DFT results

Within GFN1-xTB (tight binding), Ga₃AlN₄ (P3m1) is found to have a volume per atom of 12.8 Å3/atom.
ZrHfSiGe (Pmm2) was studied in PET-OMat-S (machine-learned potential), where its volume per atom equals 18.6 Å3/atom.